crystal	symmetry	functional	remark	mixing enthalpy with respect to C2/m CoNiB2 and C2/m CoPtB2 [meV per atom]
Co2NiPtB4	Cm	SG4	doubtful: the cell and its end members may not have kept one structure	10.48